Calculated properties

Sc3RhO6 in R-3, interstitial H / the study of a defect in DD-RSH-CAM (with r2SCAN's lattice and size correction) / donor level below the CBM (DD-RSH-CAM) 2.33 eV / defect acceptor ionization energy E$_A$ − E$_V$ from DD-RSH-CAM 3.85 eV / depth of the deepest CTL from the closest band edge (DD-RSH-CAM functional) 2.33 eV / E$_f$(H_i⁺) at the VBM (DD-RSH-CAM, relative to H$_2$ gas) -1.41 eV
Sr3Al2As4 in C2/c, interstitial H / the study of a defect in DD-RSH-CAM (with r2SCAN+rVV10's lattice and size correction) / donor level below the CBM (DD-RSH-CAM) 1.28 eV / defect acceptor ionization energy E$_A$ − E$_V$ from DD-RSH-CAM 0.64 eV / depth of the deepest CTL from the closest band edge (DD-RSH-CAM functional) 0.64 eV / E$_f$(H_i⁺) at the VBM (DD-RSH-CAM, relative to H$_2$ gas) 0.72 eV
Ag$_3$InGa$_2$Se$_6$ in No. 82, F interstitial defect / the study of a defect in DD-RSH-CAM (with r2SCAN+rVV10's lattice and size correction) / donor level below the CBM (DD-RSH-CAM) 1.21 eV / defect acceptor ionization energy E$_A$ − E$_V$ from DD-RSH-CAM 0.55 eV / depth of the deepest CTL from the closest band edge (DD-RSH-CAM functional) 0.55 eV
realgar (As$_4$S$_4$) in No. 14, Cl interstitial defect / the study of a defect in DD-RSH-CAM (with r2SCAN+rVV10's lattice and size correction) / donor level below the CBM (DD-RSH-CAM) 1.94 eV / defect acceptor ionization energy E$_A$ − E$_V$ from DD-RSH-CAM 1.14 eV / depth of the deepest CTL from the closest band edge (DD-RSH-CAM functional) 1.14 eV
InGa3N4 in Cm, Pd on In's site / the study of a defect in DD-RSH-CAM (with r2SCAN's lattice and size correction) / donor level below the CBM (DD-RSH-CAM) 1.60 eV / defect acceptor ionization energy E$_A$ − E$_V$ from DD-RSH-CAM 2.15 eV / depth of the deepest CTL from the closest band edge (DD-RSH-CAM functional) 0.85 eV
Sn$_3$F$_8$ in No. 14, Zn interstitial defect / the study of a defect in DD-RSH-CAM (with r2SCAN+rVV10's lattice and size correction) / donor level below the CBM (DD-RSH-CAM) 2.94 eV / depth of the deepest CTL from the closest band edge (DD-RSH-CAM functional) 2.94 eV
M'-YTaO$_4$ in No. 13, substitutional Ti on the Ta site / the study of a defect in DD-RSH-CAM (with r2SCAN's lattice and size correction) / donor level below the CBM (DD-RSH-CAM) 4.99 eV / defect acceptor ionization energy E$_A$ − E$_V$ from DD-RSH-CAM 2.22 eV / depth of the deepest CTL from the closest band edge (DD-RSH-CAM functional) 2.22 eV
BiIn2Se4I in Pnma, interstitial O / the study of a defect in DD-RSH-CAM (with r2SCAN+rVV10's lattice and size correction) / donor level below the CBM (DD-RSH-CAM) 1.64 eV / defect acceptor ionization energy E$_A$ − E$_V$ from DD-RSH-CAM 1.59 eV / depth of the deepest CTL from the closest band edge (DD-RSH-CAM functional) 0.87 eV
ordered Cd$_{0.75}$Zn$_{0.25}$Se in No. 215, Se antisite on the Cd site / the study of a defect in DD-RSH-CAM (with r2SCAN+rVV10's lattice and size correction) / donor level below the CBM (DD-RSH-CAM) 1.45 eV / defect acceptor ionization energy E$_A$ − E$_V$ from DD-RSH-CAM 2.01 eV / depth of the deepest CTL from the closest band edge (DD-RSH-CAM functional) 0.78 eV
Zn2Ti3O8 in P63mc, In on Ti's site / the study of a defect in DD-RSH-CAM (with r2SCAN's lattice and size correction) / donor level below the CBM (DD-RSH-CAM) 4.25 eV / defect acceptor ionization energy E$_A$ − E$_V$ from DD-RSH-CAM 1.77 eV / depth of the deepest CTL from the closest band edge (DD-RSH-CAM functional) 1.77 eV
YAG (Y$_3$Al$_5$O$_{12}$), substitutional Na on the Y site / the study of a defect in DD-RSH-CAM (with r2SCAN's lattice and size correction) / donor level below the CBM (DD-RSH-CAM) 6.48 eV / defect acceptor ionization energy E$_A$ − E$_V$ from DD-RSH-CAM 2.54 eV / depth of the deepest CTL from the closest band edge (DD-RSH-CAM functional) 2.83 eV
β-CdP$_2$, Mg interstitial defect / the study of a defect in DD-RSH-CAM (with r2SCAN's lattice and size correction) / donor level below the CBM (DD-RSH-CAM) 0.35 eV / depth of the deepest CTL from the closest band edge (DD-RSH-CAM functional) 0.74 eV
α-P4S3 in Pnma, interstitial Zn / the study of a defect in DD-RSH-CAM (with r2SCAN+rVV10's lattice and size correction) / donor level below the CBM (DD-RSH-CAM) 2.12 eV / defect acceptor ionization energy E$_A$ − E$_V$ from DD-RSH-CAM 3.69 eV / depth of the deepest CTL from the closest band edge (DD-RSH-CAM functional) 2.07 eV
Li$_5$TaO$_5$ in No. 12, substitutional Ti on the Ta site / the study of a defect in DD-RSH-CAM (with r2SCAN's lattice and size correction) / donor level below the CBM (DD-RSH-CAM) 5.13 eV / defect acceptor ionization energy E$_A$ − E$_V$ from DD-RSH-CAM 2.45 eV / depth of the deepest CTL from the closest band edge (DD-RSH-CAM functional) 2.45 eV
B-Ta$_2$O$_5$, substitutional F on the O site / the study of a defect in DD-RSH-CAM (with r2SCAN's lattice and size correction) / donor level below the CBM (DD-RSH-CAM) 0.70 eV / depth of the deepest CTL from the closest band edge (DD-RSH-CAM functional) 0.70 eV
GeAsSe in No. 52, Cu interstitial defect / the study of a defect in DD-RSH-CAM (in r2SCAN+rVV10's lattice) / donor level below the CBM (DD-RSH-CAM) 0.32 eV / defect acceptor ionization energy E$_A$ − E$_V$ from DD-RSH-CAM 2.24 eV / depth of the deepest CTL from the closest band edge (DD-RSH-CAM functional) 0.32 eV
Mg$_3$Se$_2$S in No. 9, substitutional Ni on the Mg site / the study of a defect in DD-RSH-CAM (with r2SCAN+rVV10's lattice and size correction) / donor level below the CBM (DD-RSH-CAM) 4.48 eV / defect acceptor ionization energy E$_A$ − E$_V$ from DD-RSH-CAM 4.60 eV / depth of the deepest CTL from the closest band edge (DD-RSH-CAM functional) 0.33 eV
ordered Cd$_{0.25}$Zn$_{0.75}$Te in No. 215, Li interstitial defect / a hydrogen-like model (on r2SCAN+rVV10's band mass) (remark: a hydrogen-like estimate) / donor level below the CBM (DD-RSH-CAM) 0.02 eV / depth of the deepest CTL from the closest band edge (DD-RSH-CAM functional) 0.02 eV
CeHf$_3$O$_8$ in No. 1, substitutional In on the Hf site / the study of a defect in DD-RSH-CAM (with r2SCAN's lattice and size correction) / donor level below the CBM (DD-RSH-CAM) 4.01 eV / defect acceptor ionization energy E$_A$ − E$_V$ from DD-RSH-CAM 1.73 eV / depth of the deepest CTL from the closest band edge (DD-RSH-CAM functional) 1.73 eV
Ba3SrNb2O9 in P63/m, interstitial Sr / the study of a defect in DD-RSH-CAM (with r2SCAN's lattice and size correction) / donor level below the CBM (DD-RSH-CAM) 2.35 eV
Ag$_2$In$_2$SiS$_6$ in No. 9, Zn interstitial defect / the study of a defect in DD-RSH-CAM (with r2SCAN's lattice and size correction) / donor level below the CBM (DD-RSH-CAM) 0.86 eV / depth of the deepest CTL from the closest band edge (DD-RSH-CAM functional) 0.86 eV
HfZrO4 in P21/c, Zr on Hf's site / the study of a defect in DD-RSH-CAM (in r2SCAN's lattice) / donor level below the CBM (DD-RSH-CAM) 5.38 eV / defect acceptor ionization energy E$_A$ − E$_V$ from DD-RSH-CAM 5.92 eV / depth of the deepest CTL from the closest band edge (DD-RSH-CAM functional) 1.19 eV
Cd$_4$Te$_6$O$_{13}$Cl$_6$ in No. 2, Cu interstitial defect / the study of a defect in DD-RSH-CAM (with r2SCAN+rVV10's lattice and size correction) / donor level below the CBM (DD-RSH-CAM) 1.90 eV / defect acceptor ionization energy E$_A$ − E$_V$ from DD-RSH-CAM 3.93 eV / depth of the deepest CTL from the closest band edge (DD-RSH-CAM functional) 2.29 eV
AgCuIn$_2$Te$_2$Se$_2$ in No. 5, Cl interstitial defect / the study of a defect in DD-RSH-CAM (with r2SCAN+rVV10's lattice and size correction) / donor level below the CBM (DD-RSH-CAM) 1.09 eV / defect acceptor ionization energy E$_A$ − E$_V$ from DD-RSH-CAM 0.98 eV / depth of the deepest CTL from the closest band edge (DD-RSH-CAM functional) 0.19 eV